Simulation summary

Within DFT (r2SCAN), LaSnSbO6 [P312] is found to have a computed Eg of 4.00 eV.